First-principles data

Q: What does DFT (PBEsol) give for SrPdF5 in Immm?
A: The density of states within about 0.2 eV of the Fermi level is 0.092 states/eV per atom.

Task: estimate the DFT (PBEsol) result for Ta3Nb2Pt in Cmmm.
Answer: density of states within about 0.2 eV of the Fermi level 0.756 states/eV per atom

Task: estimate the DFT-LDA result for NbCo3NiAg in R3m (at 6 GPa).
Answer: density of states within about 0.2 eV of the Fermi level 1.179 states/eV per atom, spin polarisation near the Fermi level -43.31 % and largest spin moment on one atom 0.764 μB

Q: What does DFT-LDA give for IrPtGe2Si2 in R-3m (on the lattice of IrNiGe2Si2)?
A: The density of states within about 0.2 eV of the Fermi level is 0.198 states/eV per atom.

Task: estimate the MS1 result for Ir3Ag4Cu in P2/m (using the Co3Ag4Cu cell parameters).
Answer: density of states within about 0.2 eV of the Fermi level 1.017 states/eV per atom

Task: estimate the r2SCAN-L result for Au3Ga2 in P-3m1.
Answer: density of states within about 0.2 eV of the Fermi level 0.309 states/eV per atom

Q: What does DFT (PBEsol) give for TiIrCo4 in F-43m (uniaxial strain ∥ [001]: +2.4%, transverse dimensions constant)?
A: The density of states within about 0.2 eV of the Fermi level is 1.241 states/eV per atom, the spin polarisation near the Fermi level is -61.16 %, the largest spin moment on one atom is 1.492 μB, the energy relative to the unstrained cell is 6.881 meV/atom and the uniaxial stress, positive in tension is 8.242 GPa.

Task: estimate the DFT (PBEsol) result for YTiPt2 in P4/mmm (on the lattice of YHfPt2).
Answer: density of states within about 0.2 eV of the Fermi level 0.847 states/eV per atom, mean Fermi velocity 3.653 10⁵ m/s, shear modulus (Hill average) 28.68 GPa, Young's modulus (Hill average) 78.82 GPa, elastic constant C11 130.2 GPa and elastic constant C12 80.84 GPa

Task: estimate the HSE06 hybrid DFT result for FeCo2Pd in P3m1.
Answer: density of states within about 0.2 eV of the Fermi level 0.407 states/eV per atom, spin polarisation near the Fermi level -45.87 % and largest spin moment on one atom 3.229 μB

Task: estimate the r2SCAN+rVV10 result for W6PtRh in P4/mmm.
Answer: density of states within about 0.2 eV of the Fermi level 0.845 states/eV per atom

Q: What does HSE12s+SOC give for IrPtNi2Al4 in I4mm?
A: The density of states within about 0.2 eV of the Fermi level is 0.303 states/eV per atom.

Q: What does DFT (PBEsol) give for Ce2N2Cl5 in Cmmm (at 3 GPa) (remark: doubtful)?
A: The density of states within about 0.2 eV of the Fermi level is 0.893 states/eV per atom.

Task: estimate the PBEsol+SOC result for La4GeAsSe2 in P2/m.
Answer: density of states within about 0.2 eV of the Fermi level 0.303 states/eV per atom

Task: estimate the r2SCAN meta-GGA result for Mn3AsCl2Br in Pm (-1.5% equibiaxial strain in (010)).
Answer: density of states within about 0.2 eV of the Fermi level 0.453 states/eV per atom, spin polarisation near the Fermi level -77.81 % and largest spin moment on one atom 4.454 μB

Task: estimate the AM05 result for Pt3Ni in P4/mmm.
Answer: density of states within about 0.2 eV of the Fermi level 1.583 states/eV per atom, mean Fermi velocity 3.162 10⁵ m/s, spin polarisation near the Fermi level -21.13 % and largest spin moment on one atom 0.715 μB

Q: What does DFT (PBEsol) give for WCo3 in P4/mmm?
A: The density of states within about 0.2 eV of the Fermi level is 0.994 states/eV per atom, the spin polarisation near the Fermi level is -39.79 % and the largest spin moment on one atom is 1.771 μB.